a Si vacancy with added 3 H near the interface of SiO2 on the polar faces of 4H-SiC (Si-face (0001) 4H-SiC under study at interface 1 with SiO2, defect depth 3.2 Å in the 4H-SiC) was studied in HISS (remark: one site in one model; not checked against measurements), where its binding energy (positive if bound) relative to 3 free H atoms (charge -1 before and after) equals 12.62 eV and its binding energy (positive if bound) relative to 3 free H atoms (Fermi level at the CBM of 4H-SiC) equals 11.01 eV.